Calculations on a neutral Hf vacancy in HfNbS4 in P-3m1 (24-atom cell) with r²SCAN+D3(BJ) yield an average nearest-neighbor outward relaxation at the defect site of 0.028 angstrom and a largest host-atom relaxation distance of 0.037 angstrom.

Calculations on chalcopyrite copper indium diselenide(110) in #122 (film 8.2 angstroms in thickness) with MS2 (remark: doubtful: it includes the strain energy of another functional's geometry) yield a surface energy σ of 0.37 J m-2.

With DFT (PBEsol), we obtain for the (110) surface of CsI in Fm-3m (10.8 Å film) a surface energy σ of 0.15 J m-2.

With DFT (PBE), we obtain for a neutral Si vacancy (site 3 of 7) in GeSi11 in Pmm2 (24-atom cell, Si-rich) a defect formation enthalpy ΔHf of 3.46 eV.

Calculations on N4O4SbTa3 in #8 with LAK yield a theoretical energy band gap of 2.87 eV.

Calculations on the (010) surface of cotunnite-type CaH2 in Pnma (7.1 Å film) with DFT (PBEsol) yield a CBM depth below vacuum of 1.40 eV.

With DFT (PBEsol), we obtain for tetragonal strontium magnesium tungstate(100) (film 11.0 angstroms in thickness) a CBM depth below vacuum of 3.61 eV.

Calculations on a neutral tellurium-on-bismuth antisite defect in a sheet of Bi2GeTe4 (+1% in-plane biaxial strain, 28-atom supercell) with RPBE (remark: doubtful: the moment doesn't fit the electron count, so bands are partly filled on this k-mesh) yield a cell spin magnetic moment of 0.526 Bohr magnetons and a largest local spin magnetic moment μ_spin of 0.124 Bohr magnetons.

With revPBE, we obtain for Al3PAs2 in I-4m2 a hole effective mass (harmonic mean over directions) of 0.282 mₑ.

With MACE-MPA-0+D3(BJ) (machine-learned potential), we obtain for a neutral tellurium vacancy in Sb2Se2Te in #160 (+3% biaxial (0001) strain, 35-atom supercell, elemental reference states) a defect formation enthalpy ΔHf of 1.36 eV.

Calculations on a sheet of brucite-type FeH2O2 (N = 5 layers) with HSE03 yield a largest local spin magnetic moment μ_spin of 3.692 Bohr magnetons.

With DFT (PBEsol), we obtain for a neutral silicon-on-carbon antisite defect (next to 4 Si) in C2SiW in #156 (32-atom simulation cell) an average DOS within approximately ±0.4 eV of the Fermi level of 0.329 states/eV per atom.